Computed values

Fe$_6$HfP$_4$ [No. 187]; r2SCAN with spin–orbit coupling; hafnium orbital moment m$_{orb}$ for S ∥ c: -0.014 μB; m$_{orb}$(Hf) for M ∥ a: -0.009 μB
Fe$_6$Ge$_6$Nb [No. 191]; r2SCAN with spin–orbit coupling; iron orbital moment m$_{orb}$ for S ∥ c: 0.060 μB; m$_{orb}$(Fe) for M ∥ a: 0.058 μB